Calculated properties

Compound	System	Theory	Remark	Result
surface reaction cyclo[CCCH2CHCCCH2CH](a) → CCH2CHCCCH2CHC(a) on the Ir(111) facet	-	r2SCAN+rVV10//rev-vdW-DF2	the same calculation in rev-vdW-DF2 missed its lab check	energy barrier for the surface reaction from the adsorbed initial state 1.25 eV
HCl-induced splitting of In(OH)2(H2O)-AsH2 (InAs model cluster) at its In–As bond under aqueous conditions	microsolvated by 3 additional H2O, c(preassociated etchant) = 1 mol/L, entering ligand first adds to the metal center	ωB97M-V/C-PCM//B3LYP-D4	this method missed its lab check; includes the metal's uptake of water; the metal may hold too few waters	free energy of the pre-reaction complex with respect to the isolated reactants at 25 °C -55.3 kJ mol⁻¹; Gibbs free energy of the first transition state (In-Cl bond formation) relative to the separated reactants at 25 °C -54.1 kJ mol⁻¹; Gibbs free energy of the first intermediate (bond intact, new non-water ligand on the metal) relative to the separated reactants at 25 °C -93.1 kJ mol⁻¹; free energy of the hydrogen-transfer transition state TS2 with respect to the isolated reactants at 25 °C 25.4 kJ mol⁻¹; free energy of intermediate 2, with the bond unbroken and a new non-aqua ligand on the metal centre, relative to the isolated reactants at 25 °C -28.7 kJ mol⁻¹; ΔG(TS3, In–As cleavage) vs. separated reactants at 25 °C -17.6 kJ mol⁻¹